First-principles data

amorphous InGaZnO4 of low density (5.24 g/cm³), In atom (bonded to 5 O; 3.69 Å from the defect) at interstitial H (charge +1; as a hydroxyl; nearest metals In at 2.6 Å, In at 2.7 Å, In at 2.7 Å, Zn at 2.7 Å and Zn at 3.6 Å); HSE06 on r2SCAN geometries (remark: such values missed their lab check, which had only other elements; a learned potential made the glass); ¹¹⁵In quadrupolar coupling constant C_Q 343 MHz